First-principles data

r2SCAN+U predicts that orthorhombic B2 Fe2 Mg3 Ni1 O10 (No. 55) (remark: the magnetic order is undecided) has a magnetization M of 0.1 μ_B/atom.